Task: estimate the PBEsol ΔSCF on r2SCAN+rVV10 geometries result for a surface O atom (bonded to Si, and to Hf of the adsorbate; 0.1 Å above the adsorbate-free surface's top heavy atom) beside the adsorbed product of the step O-Hf(MeCp)2(OMe)* + NH3 → O-Hf(MeCp)2(NH2)* + MeOH (earlier: Hf(MeCp)2Me(OMe) binds at O-H and loses Me as CH4) on low-cristobalite SiO2 (101) facet terminated by single silanols at 4.9/nm² (coverage 0.61 per nm²) (remark: its lab check passed, but had no case like this; the product may have lower forms).
Answer: O 1s core ionization energy (relative to the vacuum level of the surface with no adsorbate, calibrated using one experimental peak) 536.37 eV and ΔEB(O 1s) relative to the substrate line -1.57 eV